| Compound | System | Functional | Remark | Result |
|---|---|---|---|---|
| one Sb atom on free-standing monolayer 1H-MoS2 with a vacancy of one Mo and three of its S neighbours (cut from the upper face) | where it lands from below | r2SCAN+rVV10 | this method missed its lab check | height above the sheet's mid-plane -2.14 Å |
| single Rh atom on freestanding 1H-WS$_{2}$ monolayer with one S vacancy in the top S layer | where it lands from below | r2SCAN+rVV10 | this method missed its lab check | height above the sheet's mid-plane -2.73 Å |
| individual Cr atom on a free-standing 1H-MoSe$_{2}$ membrane with a defect cut from its upper face by removing one Mo and three Se atoms bonded to it | where it lands from below | r2SCAN+rVV10 | this method missed its lab check | height above the sheet's mid-plane -0.38 Å |
| individual K atom on a free-standing 1H-WSe$_{2}$ membrane with a defect cut from its upper face by removing one W and three Se atoms bonded to it | at the transition state for passing through | r2SCAN+rVV10 | - | height above the sheet's mid-plane -0.58 Å; Bader charge of K 0.72 e; Hirshfeld moment of K 0.02 μB; net spin moment 1 μB; shortest K-Se distance 2.86 Å; shortest K-W distance 3.25 Å |
| Sb adatom on a free-standing 1T-ZrS$_{2}$ monolayer containing a single top-layer S vacancy | at the transition state for passing through | r2SCAN+rVV10 | - | height above the sheet's mid-plane -1.14 Å; Bader charge of Sb -0.20 e; Hirshfeld moment of Sb 0.01 μB; net spin moment 1 μB; shortest Sb-S distance 2.60 Å; shortest Sb-Zr distance 2.87 Å |
| single Mn atom on freestanding 1H-TaS$_{2}$ monolayer with one S vacancy in the top S layer | where it lands from below | rev-vdW-DF2 | the same calculation in r2SCAN+rVV10 missed its lab check | height above the sheet's mid-plane -2.03 Å |
| isolated K atom on free-standing monolayer octahedral (1T) PtSe$_{2}$ with one Pt site vacant | at the transition state for passing through | r2SCAN+rVV10 | the highest hop lies on one face, not in the crossing | height above the sheet's mid-plane -2.67 Å; Bader charge of K 0.87 e; Hirshfeld moment of K 0.01 μB; net spin moment 1 μB; shortest K-Se distance 3.38 Å; shortest K-Pt distance 3.40 Å |
| Rh adatom on a free-standing 1T-PtS$_{2}$ monolayer containing a single top-layer S vacancy | at the transition state for passing through | r2SCAN+rVV10 | - | height above the sheet's mid-plane 0.21 Å; Bader charge of Rh 0.37 e; Hirshfeld moment of Rh 0.01 μB; net spin moment 1 μB; shortest Rh-S distance 2.21 Å; shortest Rh-Pt distance 2.48 Å |
| single In atom on freestanding 1H-MoS$_{2}$ monolayer with one S vacancy in the top S layer | where it lands from below | r2SCAN+rVV10 | this method missed its lab check | height above the sheet's mid-plane -3.71 Å |
| single Au atom on freestanding 1H-NbS$_{2}$ monolayer with one S vacancy in the top S layer | at the transition state for passing through | rev-vdW-DF2 | - | height above the sheet's mid-plane 0.58 Å; Bader charge of Au -0.12 e; Hirshfeld moment of Au 0.00 μB; net spin moment 0 μB; shortest Au-S distance 2.35 Å; shortest Au-Nb distance 2.89 Å |
| one Ti atom on free-standing monolayer 1H-MoSe2 with O in place of one Se of the upper face | at the transition state for passing through | r2SCAN+rVV10 | - | height above the sheet's mid-plane -0.77 Å; Bader charge of Ti 1.41 e; Hirshfeld moment of Ti 0.00 μB; net spin moment 0 μB; shortest Ti-Se distance 2.31 Å; shortest Ti-Mo distance 2.47 Å |
| Na/1H-WSe$_{2}$ free-standing monolayer with two adjacent top-face Se monovacancies (one Na atom) | where it lands from above | r2SCAN+rVV10 | this method missed its lab check | height above the sheet's mid-plane 2.81 Å |